| Compound | Symmetry | Case | Method | Electrons' conductivity mass [mₑ] |
|---|---|---|---|---|
| BaHfN<sub>2</sub> | #129 | - | a thermal average over PBEsol's bands (fitted to HSE06's) | 0.30 |
| K<sub>2</sub>AuP | #63 | - | a thermal average over PBEsol's bands (fitted to HSE06's) | 0.32 |
| Ag<sub>2</sub>SiSe<sub>3</sub> | #9 | - | a thermal average over PBEsol's bands (fitted to HSE06's, with spin-orbit coupling) | 0.23 |
| BeSiP2 | I-42d | carriers: electrons | a thermal average over PBEsol's bands (fitted to HSE06's) | 0.35 |